With r²SCAN, we obtain for S replacing Te (S(Te)) (site 5 of 5) in rhombohedral ordered Mg0.2Cd0.8Te (R3m) (sublattice concentration 1/20) a substitution energy of -0.43 eV. Calculations on Na replacing Sr (Na(Sr)) in orthorhombic AuLaSrSTe2 (Cmcm) (sublattice concentration 1/6) with HSE (remark: doubtful: it includes the strain energy of another functional's geometry) yield a substitution energy of 2.93 eV. With r²SCAN, we obtain for N replacing S (N(S)) in rhombohedral Cr2Ba3S6 (R-3c) (sublattice concentration 1/24) (remark: not the ground state) a substitution energy of 2.68 eV. Calculations on Ni substituting for W in δ-WN (P-6m2) (1 in 18) with MS0 (remark: doubtful: it includes the strain energy of another functional's geometry) yield a substitution energy of -1.41 eV. Calculations on As replacing P (As(P)) in tetragonal tantalum phosphide (TaP) (I41md) (sublattice concentration 1/18) with GGA-PBEsol yield a substitution energy of 0.93 eV. With GGA-PBEsol, we obtain for Zn replacing Cu (Zn(Cu)) (site 1 of 2) in tetragonal Al2Cu2NiIrTi2 (P-4m2) (sublattice concentration 1/8) a substitution energy of 0.13 eV. Calculations on Cl replacing S (Cl(S)) (site 2 of 4) in monoclinic SrB2S4 (Cc) (sublattice concentration 1/24) with GGA-PBEsol yield a substitution energy of 1.42 eV. With GGA-PBEsol, we obtain for S substituting for As (next to 2 Al and 2 Ga) in Ga3AlAs4 (P-4m2) (1 in 16) (remark: doubtful) a substitution energy of 0.03 eV. With PET-OMat-S (machine-learned potential), we obtain for Sn replacing Al (Sn(Al)) in trigonal Al3CuY3Si2 (P31m) (sublattice concentration 1/9) a substitution energy of 0.53 eV. With DFT-LDA, we obtain for Bi substituting for Al in Al6Ge5 (R-3c) (1 in 24) (remark: doubtful: it includes the strain energy of another functional's geometry) a substitution energy of 1.44 eV. With PET-OMat-S+D3(BJ) (machine-learned potential), we obtain for Y replacing Sc (Y(Sc)) (11-fold site) in trigonal WSc6Sb2 (P31m) (sublattice concentration 1/18) a substitution energy of -0.18 eV. Calculations on Au replacing Pt (Au(Pt)) in a sheet of PdPtTe3S (sublattice concentration 1/4) with HSE (remark: doubtful: it includes the strain energy of another functional's geometry) yield a substitution energy of 1.77 eV.